DFT results

| compound | case | theory | remark | result |
|---|---|---|---|---|
| gaseous BCl2(OMe)⁻ | doublet, anion of: dichloro(methoxy)borane | ωB97X-D3(BJ) | the ion is at best metastable | Hirshfeld partial charge on boron -0.07 e; Hirshfeld atomic charge of each Cl -0.31 e; methoxo ligand charge (Hirshfeld) -0.30 e; net Hirshfeld spin population at the B site 0.69; per-atom Cl Hirshfeld spin population 0.11; OCH3 group spin population (Hirshfeld) 0.09 |
| Si-terminated (0001) surface of 4H-SiC with one hydrogen atom adsorbed on each terminal Si | C atom (in C6H18HfN3; bonded to 3 H and N; one of 6 alike) of the adsorbed product of the step Si-H* + Hf(NMe2)4 → Si-Hf(NMe2)3* + HNMe2, at a coverage of 1.02/nm² | PBEsol ΔSCF on r2SCAN+rVV10 geometries | its lab check passed, but had no case like this; the product may have lower forms | C 1s core-electron binding energy (CEBE) from the adsorbate-free substrate's vacuum level on a scale anchored to one measured line 290.92 eV; ΔBE(C 1s) vs. the substrate peak 2.76 eV |